According to r2SCAN meta-GGA, an O atom (bonded to 2 In, 1 Ga and 1 Zn; 3.14 Å from the defect) at an O vacancy (charge 0; the missing O was bonded to 1 In and 2 Ga; nearest metals Ga at 1.6 Å, Ga at 1.8 Å, In at 2.3 Å, Zn at 2.9 Å and Zn at 3.0 Å) in amorphous form of InGaZnO4 (remark: such values missed their lab check; a learned potential made the glass) has a ¹⁷O NMR quadrupolar coupling parameter C_Q of -1.23 MHz and a ηQ of 0.43.
According to r2SCAN+rVV10//rev-vdW-DF2, Mo(NH)F2 adsorbed on Mo/N-terminated β-Mo2N(001) (remark: the same calculation in rev-vdW-DF2 missed its lab check) has a ΔE_form (ref. Mo(s), HF(g), NH3(g), H2(g)) of -3.10 eV.